First-principles data

Crystal & Symmetry & Functional & Result \\
\hline
SrZrSi2O7 & C2 & r2SCAN meta-GGA & Si rms displacement from equilibrium along a, ⟨u_a²⟩^(1/2), at 298 K 0.060 Å; u_rms(Si) along b at 298 K 0.065 Å; r.m.s. amplitude of thermal vibration of Si along the c-axis at T = 298 K 0.062 Å; O rms displacement from equilibrium along a, ⟨u_a²⟩^(1/2), at 298 K 0.086 Å; u_rms(O) along b at 298 K 0.084 Å; r.m.s. amplitude of thermal vibration of O along the c-axis at T = 298 K 0.087 Å \\
GeAsSe & C2/m & HSE06 + SOC & intrinsic Seebeck coefficient at 600 K -110 μV/K; intrinsic Seebeck coefficient at 900 K -112 μV/K \\
VTe2 & P6_3/mmc & r2SCAN+rVV10 & N(E_F) with SOC 0.43 per eV per atom \\
Rh4PtIn5 & P4/mmm & r2SCAN meta-GGA & Pt-site V_zz 4.08 ×10²¹ V/m²; electric field gradient asymmetry η at the platinum nucleus 0.00 \\